Calculated properties

## BiCo₄Zr₄Sb₃ (P4̄3m), neutral vacancy on the Zr sublattice (VZr) (site 1 of 2), 24-atom cell, chemical potentials of the pure elements
rSCAN results
remark: doubtful: it includes the strain energy of another functional's geometry
defect formation energy: 3.94 eV

## Ge₂SSe (Pmc2₁), 2D sheet, layer number N = 1
PET-OMAD-S (machine-learned potential) results
remark: doubtful: it includes the strain energy of another functional's geometry
energy of formation: -0.19 eV per atom

## AlInCu₂O₄ (P3̄m1), (101̄0)-oriented surface, 8.0-Å-thick slab
DFT-PBEsol results
computed band gap: 0.46 eV

## tetragonal WSi₂ (I4/mmm)
DFT-r2SCAN results
density of states within about 0.2 eV of the Fermi level: 0.072 states/eV per atom

## LiH (R-3m), neutral Li vacancy, under -2.4% of biaxial strain in the (111) plane, 54-atom cell, H-rich
PBE+D3(BJ) results
remark: doubtful: it includes the strain energy of another functional's geometry
defect formation energy: 2.48 eV

## GaInSbAs (R3m), In-site Pb (PbIn), 1-in-7 replacement
DFT (LDA) results
remark: doubtful
density of states within about 0.4 eV of the Fermi level: 0.190 states/eV per atom

## cubic SrF2 (Fm-3m), neutral H interstitial, 24-atom cell
HSE06@PBE results
computed widest gap near the Fermi level: 5.177 eV
computed gap between filled and empty levels: 5.177 eV
net spin moment of the cell: 1 μB
largest spin moment on one atom: 0.258 μB

## Nb2AsP (Imm2), (010) surface, 8.5 Å film
DFT-PBE results
work function: 4.60 eV

## In3GaSe2S2 (R3m)
revPBE+D3(BJ) results
computed widest gap near the Fermi level: 0.677 eV
computed gap between filled and empty levels: 0.677 eV

## ReMoS₄ (Cm)
PET-MAD-S 1.6 (machine-learned potential) results
remark: doubtful: it includes the strain energy of another functional's geometry
energy of formation: -0.69 eV per atom

## Si₂CN₄ (Aea2), neutral vacancy on the Si sublattice (VSi), supercell size: 28 atoms
DFT-r2SCAN results
net spin moment of the cell: 4 μB
largest spin moment on one atom: 0.629 μB

## Ti₈C₅ (R3̄m), neutral vacancy on the C sublattice (VC) (site 1 of 3), supercell size: 26 atoms
DFT-r2SCAN results
density of states within about 0.4 eV of the Fermi level: 0.560 states/eV per atom